BaPdP(112̄0) surface (space group P6̄m2, hexagonal), 4.2 Å film | r2SCAN+SOC | work function Φ: 2.7 eV